reaction Mo((CH3)3CN)2(C2H5)Cl* → Mo((CH3)3CN)2(C2H4)Cl* + H* on Mo(110) by harmonic transition-state theory on r²SCAN+rVV10//rev-vdW-DF2 (remark: the same calculation in rev-vdW-DF2 missed its lab check on barriers) => log10 of the backward rate constant in s⁻¹ (300 °C, per site at unit coverages) 1.7
reaction TiCpCl2* + AlH(CH3)2Cl* → TiHCpCl2* + Al(CH3)2Cl* on Al-terminated Al3Ti(110) by harmonic transition-state theory on rev-vdW-DF2 (remark: this method missed its lab check on barriers; an adsorbate has partly split; a much lower path may exist) => log10 of the backward rate constant in s⁻¹ (300 °C, per site at unit coverages) 2.5
the reaction cyclo[CH2CH2CH2CH2CH2]* → cyclo[CH2CH2CH2CH2CH]* + H* on Co/Si-terminated CoSi(100) by harmonic transition-state theory on RPBE//rev-vdW-DF2 => log10 of the backward rate constant in s⁻¹ (300 °C, per site at unit coverages) 9.8, log10 of the reaction probability per collision from the gas (300 °C) -12.7
reaction Al(N(CH3)3)* → Al* + N(CH3)3* on Rh(111) precovered with 9.9 AlCl per nm², 1.01 nm² cell by harmonic transition-state theory on optB88-vdW//rev-vdW-DF2 (remark: the same calculation in rev-vdW-DF2 missed its lab check on clean surfaces' barriers; the layer rearranges into a higher form than its reference, and a lower one may exist; the saddle has no imaginary mode on a rigid slab; the surface itself rearranges; may be too fast, as any rise to the separated fragments isn't counted) => log10 of the backward rate constant in s⁻¹ (300 °C, per site at unit coverages) 3.4
loss of one CH3CH(CH2)CH3 ligand from Al(CH3CH(CH2)CH3)3Cl* to form Al(CH3CH(CH2)CH3)2Cl* + CH3CH(CH2)CH3* on the Al-terminated Al3Ta(110) facet by harmonic transition-state theory on rev-vdW-DF2 (remark: this method missed its lab check on barriers; a pose with a barely broken bond is lower; an earlier saddle may be higher; only an estimate, as no saddle converged; further bonds break past the saddle) => log10 of the backward rate constant in s⁻¹ (300 °C, per site at unit coverages) 4.2
Al(N(CH3)2)2(Cp)* → Al(N(CH3)2)2* + (Cp)* on the Al/Co-terminated CoAl(110) surface by harmonic transition-state theory on rev-vdW-DF2 (remark: this method missed its lab check on barriers) => log10 of the backward rate constant in s⁻¹ (300 °C, per site at unit coverages) 8.3, log10 of the reaction probability per collision from the gas (300 °C) 0.0
reaction Mo((CH3)3CNH2)((CH3)3CN)N* → Mo((CH3)3CN)N* + (CH3)3CNH2* on Mo/N-terminated β-Mo2N(001) by harmonic transition-state theory on r²SCAN+rVV10//rev-vdW-DF2 (remark: the same calculation in rev-vdW-DF2 missed its lab check on barriers; the program warned about an electronic state) => log10 of the backward rate constant in s⁻¹ (300 °C, per site at unit coverages) 3.7
the reaction SiH2I2* → SiHI2* + H* on Si-terminated tetragonal MoSi2(112) by harmonic transition-state theory on RPBE//rev-vdW-DF2 => log10 of the backward rate constant in s⁻¹ (300 °C, per site at unit coverages) 0.0, log10 of the reaction probability per collision from the gas (300 °C) -8.6
the reaction IrCl3* + Si* → IrCl2* + SiCl* on Ir(111) by harmonic transition-state theory on rev-vdW-DF2 (remark: this method missed its lab check on barriers; a bond is so stretched that an adsorbate may be little more than its pieces; the barrier may be too low, as DFT didn't follow the whole path) => log10 of the backward rate constant in s⁻¹ (300 °C, per site at unit coverages) 3.9
Al(CH3CH(CH2)CH3)2Cl* dissociation to Al(CH3CH(CH2)CH3)Cl* + CH3CH(CH2)CH3* on the Al/Ir termination of IrAl(110) by harmonic transition-state theory on optB88-vdW//rev-vdW-DF2 (remark: the same calculation in rev-vdW-DF2 missed its lab check on barriers) => log10 of the backward rate constant in s⁻¹ (300 °C, per site at unit coverages) 4.7, log10 of the reaction probability per collision from the gas (300 °C) 0.0
reaction Al(CH3CH(CH2)CH3)2(Cp)* → Al(CH3CH(CH2)CH3)(Cp)* + CH3CH(CH2)CH3* on Al-terminated θ-CuAl2(001) by harmonic transition-state theory on RPBE//rev-vdW-DF2 (remark: a bond is so stretched that an adsorbate may be little more than its pieces) => log10 of the backward rate constant in s⁻¹ (300 °C, per site at unit coverages) 6.1
the reaction SiH2F* → SiHF* + H* on W(110) by harmonic transition-state theory on RPBE//rev-vdW-DF2 => log10 of the backward rate constant in s⁻¹ (300 °C, per site at unit coverages) 8.9
splitting of chemisorbed C2H5 into adsorbed CH3CH and a hydrogen adatom on Si-terminated WSi2(112) with the tetragonal structure by harmonic transition-state theory on r²SCAN+rVV10//rev-vdW-DF2 (remark: the same calculation in rev-vdW-DF2 missed its lab check on barriers; the surface itself rearranges; the barrier may be too low, as DFT didn't follow the whole path) => log10 of the backward rate constant in s⁻¹ (300 °C, per site at unit coverages) 2.8
the reaction Al(CH3CH(CH2)CH3)3* + Ti(CH3)Cl3* → Al(CH3CH(CH2)CH3)3Cl* + Ti(CH3)Cl2* on Al-terminated γ-TiAl(110) by harmonic transition-state theory on RPBE//rev-vdW-DF2 (remark: may include the slab's own magnetism; the saddle is only one stage's, and another may be higher; DFT didn't follow the whole path) => log10 of the backward rate constant in s⁻¹ (300 °C, per site at unit coverages) 11.4
the reaction Ru(cyclo[CH2CHCHCHCHCH])(CO)3* → Ru(CO)3* + cyclo[CH2CHCHCHCHCH]* on Ru(10-11) by harmonic transition-state theory on RPBE//rev-vdW-DF2 (remark: a ligand is bound by another atom than usual; the barrier may be too low, as DFT didn't follow the whole path) => log10 of the backward rate constant in s⁻¹ (300 °C, per site at unit coverages) 7.8
the reaction C2* → 2 C* on Si/Ti-terminated C54-TiSi2(131) (axes a < b < c) by harmonic transition-state theory on rev-vdW-DF2 (remark: this method missed its lab check on barriers; the surface itself rearranges; the saddle has no imaginary mode on a rigid slab; a much lower path may exist) => log10 of the backward rate constant in s⁻¹ (300 °C, per site at unit coverages) 4.3
surface decomposition of BBB* to B2* + B* on the Si termination of CoSi2(111) by harmonic transition-state theory on r²SCAN+rVV10//rev-vdW-DF2 (remark: the same calculation in rev-vdW-DF2 missed its lab check on barriers; the saddle has no imaginary mode on a rigid slab; the surface itself rearranges; a lower path, on which other bonds change too, may exist) => log10 of the backward rate constant in s⁻¹ (300 °C, per site at unit coverages) 1.5
reaction TaCp(CO)4* → Ta(CO)4* + (Cp)* on Si-terminated TaSi2(10-12) by harmonic transition-state theory on RPBE//rev-vdW-DF2 (remark: the surface itself rearranges; DFT didn't follow the whole path) => log10 of the backward rate constant in s⁻¹ (300 °C, per site at unit coverages) -4.0, log10 of the reaction probability per collision from the gas (300 °C) -24.8
*Hf(NH2)I2 → *Hf(NH2)I + *I on the Hf/N-terminated HfN(100) facet by harmonic transition-state theory on rev-vdW-DF2 (remark: this method missed its lab check on barriers; the program warned about an electronic state) => log10 of the backward rate constant in s⁻¹ (300 °C, per site at unit coverages) 10.9
the reaction H2O* + I* → HI* + OH* on Si-terminated MnP-type RhSi(011) (axes b < a < c) by harmonic transition-state theory on rev-vdW-DF2 (remark: this method missed its lab check on barriers; the saddle is mainly another motion than the bond's breaking) => log10 of the backward rate constant in s⁻¹ (300 °C, per site at unit coverages) 11.1
reaction CH2CHCCH(a) → CH2CHCC(a) + H(a) on PtSi(011), Si termination, b < a < c axis convention by harmonic transition-state theory on r²SCAN+rVV10//rev-vdW-DF2 (remark: the same calculation in rev-vdW-DF2 missed its lab check on barriers; the surface itself rearranges) => log10 of the backward rate constant in s⁻¹ (300 °C, per site at unit coverages) 0.8
I scission step SiI3OC(CH3)(CHC(CH3)(O))* → SiI2OC(CH3)(CHC(CH3)(O))* + I* on the Ni/Si termination of NiSi(111) by harmonic transition-state theory on optB88-vdW//rev-vdW-DF2 (remark: the same calculation in rev-vdW-DF2 missed its lab check on barriers; the barrier may be too low, as DFT didn't follow the whole path) => log10 of the backward rate constant in s⁻¹ (300 °C, per site at unit coverages) -2.1, log10 of the reaction probability per collision from the gas (300 °C) 0.0
Mo(CO)6* → Mo(CO)5* + CO* on Si-terminated Mo3Si(110) by harmonic transition-state theory on optB88-vdW//rev-vdW-DF2 (remark: the same calculation in rev-vdW-DF2 missed its lab check on barriers; a bond is so stretched that an adsorbate may be little more than its pieces) => log10 of the backward rate constant in s⁻¹ (300 °C, per site at unit coverages) -10.5